{"compound": "reaction Al(CH3CH(CH2)CH3)2(dmap)* → Al(CH3CH(CH2)CH3)(dmap)* + CH3CH(CH2)CH3* on Al-terminated NiAl(100)", "system": "dmap: 1-dimethylamino-2-propoxide", "method": "harmonic transition-state theory on rev-vdW-DF2", "remark": "this method missed its lab check on barriers", "log10 of the forward rate constant in s⁻¹ (200 °C)": 7.9, "log10 of the forward rate constant in s⁻¹ (300 °C)": 8.7, "log10 of the forward rate constant in s⁻¹ (400 °C)": 9.3, "log10 of the backward rate constant in s⁻¹ (300 °C, per site at unit coverages)": 2.3, "log10 of the reaction probability per collision from the gas (300 °C)": 0.0}
{"compound": "reaction Al(CH3)3* → Al(CH3)2* + CH3* on Rh(211) precovered with 1.7 hfac per nm²", "system": "1.78 nm² cell, hfac: hexafluoroacetylacetonate", "method": "harmonic transition-state theory on rev-vdW-DF2", "remark": "this method missed its lab check on clean surfaces' barriers; the layer rearranges into a higher form than its reference, and a lower one may exist; an adsorbed state may be short-lived; it may split as it lands; the layer has a lower arrangement that the search missed; the search may have missed a lower arrangement of the layer; may be too fast, as any rise to the separated fragments isn't counted", "log10 of the forward rate constant in s⁻¹ (200 °C)": 7.8, "log10 of the forward rate constant in s⁻¹ (300 °C)": 8.8, "log10 of the forward rate constant in s⁻¹ (400 °C)": 9.4}
{"compound": "SiCl(CH₃)₃(ads) → SiCl(CH₃)₂(ads) + CH₃(ads) on W(110)", "method": "harmonic transition-state theory on rev-vdW-DF2", "remark": "this method missed its lab check on barriers; the path may rise further; a lower path, on which other bonds change too, may exist; only an estimate, as no saddle converged; further bonds break past the saddle", "log10 of the forward rate constant in s⁻¹ (200 °C)": 4.5, "log10 of the forward rate constant in s⁻¹ (300 °C)": 5.8, "log10 of the forward rate constant in s⁻¹ (400 °C)": 6.6, "log10 of the backward rate constant in s⁻¹ (300 °C, per site at unit coverages)": -4.7, "log10 of the reaction probability per collision from the gas (300 °C)": -4.6}
{"compound": "reaction Mo(PhMe)2* → Mo(PhMe)* + PhMe* on Mo(110) precovered with 9.1 H per nm²", "system": "lateral cell area: 1.75 nm²", "method": "harmonic transition-state theory on RPBE//rev-vdW-DF2", "remark": "the path may rise further; only an estimate, as no saddle converged; may be too fast, as any rise to the separated fragments isn't counted; the reactant is unbound in this method, so this means little", "log10 of the forward rate constant in s⁻¹ (200 °C)": 5.0, "log10 of the forward rate constant in s⁻¹ (300 °C)": 6.2, "log10 of the forward rate constant in s⁻¹ (400 °C)": 7.1}